Simulation summary

Compound, Symmetry, System, Theory, Remark, Result, expt.
ZrRuIr2, "P4/mmm, tetragonal", -, optB88-vdW, -, V/N 15.7 Å^3/atom, -
WNb2S6, P-6m2, at 1.5 GPa, GFN1-xTB (tight binding), doubtful: it relaxed to a cell whose proportions differ from the given one's by over 8%, V/N 16.3 Å^3/atom, -
NbNiSi3, "Cmmm, orthorhombic", -, PET-OMat-S (machine-learned potential), -, E_f -0.31 eV per atom, -
ScRhPtSn, "I-4m2, tetragonal", -, LDA (VWN), -, average electron speed at the Fermi level 2.709 10⁵ m/s, -
TiTaRu2Si4, "P4mm, tetragonal", -, DFT (PBEsol), -, V/N 14.4 Å^3/atom, -
Mn2PdIn, F-43m, -, SevenNet-l3i5 (machine-learned potential), without LO-TO splitting, highest-frequency Γ mode without LO–TO splitting 203 1/cm, -
NaF2H, "R-3m, rhombohedral", -, HSE06@PBE, -, calculated energy band gap 9.15 eV, -
V2Se5, P21/m, -, r²SCAN+D3(BJ), -, V/N 23.0 Å^3/atom, -
CuAu-type In0.5Ga0.5P, -, +1.2% biaxial strain in the (001) plane, GW (G₀W₀@PBEsol), -, calculated min. direct gap 1.529 eV, "unstrained In0.5Ga0.5P (alloy, F-43m): band gap 1.98 eV"
1T-HfS2, -, -2% uniaxial strain along [0001], DFT (LDA), -, electron effective mass 0.56 m_0, -
ZrAu2Al, "P63/mmc, hexagonal", "-2.4% biaxial strain in the (0001) plane, other dimensions held", DFT (r2SCAN), -, calculated energy band gap 0.00 eV, -
Ta2Ir5RuGe4, "I4/mmm, tetragonal", "+2.4% biaxial strain in the (001) plane, other dimensions held", mBEEF, -, mean density of states in a window of roughly ±0.4 eV centred on EF 0.541 states/eV per atom, -